{"compound": "Y₃Ru₂Zn", "space_group": "P4/mmm", "method": "r²SCAN", "rigidity modulus [GPa]": 41.3, "Young's modulus E [GPa]": 108, "Poisson's ratio": 0.30, "volumetric mass density [g/cm3]": 7.16, "hydrostatic bulk modulus [GPa]": 89.9, "universal anisotropy index A^U": 0.16}
{"compound": "Ba₃AlS₄Br", "space_group": "Pnma", "method": "r²SCAN+rVV10", "rigidity modulus [GPa]": 23.2, "Young's modulus E [GPa]": 59.5, "Poisson's ratio": 0.28, "volumetric mass density [g/cm3]": 4.27, "hydrostatic bulk modulus [GPa]": 44.8, "universal anisotropy index A^U": 0.20}
{"compound": "Ti₂InGa", "space_group": "P4/mmm", "method": "r²SCAN", "rigidity modulus [GPa]": 68.4, "Young's modulus E [GPa]": 171, "Poisson's ratio": 0.25, "volumetric mass density [g/cm3]": 6.77, "hydrostatic bulk modulus [GPa]": 116, "universal anisotropy index A^U": 0.47}
{"compound": "CaCo₅P₃", "space_group": "Cmcm", "method": "r²SCAN", "rigidity modulus [GPa]": 99.1, "Young's modulus E [GPa]": 250, "Poisson's ratio": 0.26, "volumetric mass density [g/cm3]": 6.23, "hydrostatic bulk modulus [GPa]": 174, "universal anisotropy index A^U": 0.29}
{"compound": "TiRhIn₅", "space_group": "P4/mmm", "method": "r²SCAN", "rigidity modulus [GPa]": 35.6, "Young's modulus E [GPa]": 94.1, "Poisson's ratio": 0.32, "volumetric mass density [g/cm3]": 8.20, "hydrostatic bulk modulus [GPa]": 87.5, "universal anisotropy index A^U": 0.17}
{"compound": "Ti₃Ta₂B₆", "space_group": "Cmmm", "method": "r²SCAN", "rigidity modulus [GPa]": 224, "Young's modulus E [GPa]": 523, "Poisson's ratio": 0.16, "volumetric mass density [g/cm3]": 8.41, "hydrostatic bulk modulus [GPa]": 259, "universal anisotropy index A^U": 0.10}
{"compound": "Ca₅Si₂O₈(CO₃)", "space_group": "P2₁/c", "method": "r²SCAN", "rigidity modulus [GPa]": 49.8, "Young's modulus E [GPa]": 125, "Poisson's ratio": 0.25, "volumetric mass density [g/cm3]": 3.05, "hydrostatic bulk modulus [GPa]": 83.5, "universal anisotropy index A^U": 0.28, "expt.": "density 3.01 g/cm³ (spurrite)"}
{"compound": "MgMnF₄", "space_group": "C2/c", "method": "r²SCAN+U", "rigidity modulus [GPa]": 38.9, "Young's modulus E [GPa]": 101, "Poisson's ratio": 0.31, "volumetric mass density [g/cm3]": 3.76, "hydrostatic bulk modulus [GPa]": 82.9, "universal anisotropy index A^U": 0.51}